DFT results

substitutional Cl at the O site in a-InGaZnO with In:Ga:Zn = 2:1:2
functional: HISS
remark: a learned potential made the glass; not checked against measurements
site-to-site standard deviation of the oxygen vacancy filling energy (from ½Cl2, charge +2 → +1, E_F at the conduction band minimum): 0.51 eV